First-principles data

compound & system & theory & remark & O 1s BE shift (initial state only) vs. mean O BE of the defect-free film [eV] & O 1s binding energy shift in the initial-state approximation, relative to the same atom without the defect [eV] \\
\hline
InGaZnO₄ (amorphous, low density, 4.75 g/cm³) & O atom (bonded to 1 In, 1 Ga and 1 Zn; to 2 In, 1 Ga and 1 Zn without the defect; 3.16 Å from the defect) at interstitial H (charge -1; as a hydroxyl; nearest metals Ga at 2.5 Å, Zn at 2.7 Å, In at 2.8 Å, In at 3.1 Å and In at 3.1 Å) & r2SCAN meta-GGA & not checked against measurements; a learned potential made the glass; metals trap two of the electrons, and in HSE06 such forms are almost never as stable as charge +1; includes a lasting rearrangement of the glass; without the cell's charged background, about 0.2 eV higher per unit of positive charge; with the core hole its sign may differ & 0.59 & 0.04 \\